When Ba2GeSe2Te2 (No. 11) is calculated with r2SCAN+rVV10, the m_e*[001] is 0.29 mₑ, the effective mass of electrons along the crystallographic b axis is 0.73 mₑ and the effective electron mass along a* is 16 mₑ.
We ran r2SCAN+rVV10 on Cl4CsHgK (No. 11) and found that its effective mass of electrons along the crystallographic b axis is 0.61 mₑ, its m_e* at 10° from the ab-plane normal is 0.76 mₑ and its m_e* (10° from [100]) is 0.85 mₑ.
We ran r2SCAN+U on CoNbO6Ta (No. 102) and found that its m_e* in the ab plane is 5.0 mₑ and its m_e*[001] is 1.1 mₑ.
When PbSe (No. 63) is calculated with r2SCAN+rVV10, the effective mass of electrons along the crystallographic b axis is 0.11 mₑ, the conduction-band effective mass along a is 0.43 mₑ and the m_e*[001] is 0.43 mₑ. Experiment gives PbSe (Fm-3m) an electron mass of 0.07 m_e (300 K).
We ran r²SCAN on AgB2O6Zr (No. 15) and found that its electron effective mass at 3° from [101] is 3.1 mₑ and its electron effective mass at 10° from [10−1] is 6.4 mₑ.
We ran r2SCAN+rVV10 on Br6NpRb (No. 12) and found that its electron effective mass at 10° from [10−1] is 1.9 mₑ and its m_e* at 22° from the ab-plane normal is 3.2 mₑ.
When Au2Na2P2S6 (No. 5) is calculated with r²SCAN, the effective mass of electrons along the crystallographic b axis is 0.22 mₑ, the electron effective mass at 2° from the c axis is 0.43 mₑ and the electron mass in a direction 2° away from the perpendicular to the b–c plane is 2.3 mₑ.
We ran r2SCAN+rVV10 on CdKSe3Y (No. 63) and found that its conduction-band effective mass along a is 0.29 mₑ, its m_e*[001] is 0.38 mₑ and its effective mass of electrons along the crystallographic b axis is 0.42 mₑ.